HfV2Se6 [C2/m, no. 12], with the lattice vectors of HfPt2Se6 / HSE06 hybrid DFT / calculated band gap: 0.00 eV